interface of BiYO$_{3}$ with BaSn$_{0.5}$Zr$_{0.5}$O$_{3}$ on BiYO$_{3}$(001); a dielectric-dependent hybrid+SOC; ΔE$_{v}$ (first layer relative to the second layer): 1.225 eV; calculated bandgap of the first layer: 3.640 eV; calculated bandgap of the second layer: 6.182 eV
zinc-blende BeTe(110) on top of tetragonal CuInSe$_{2}$(110); r²SCAN+rVV10; ΔE$_{v}$ (film relative to the substrate): -0.22 eV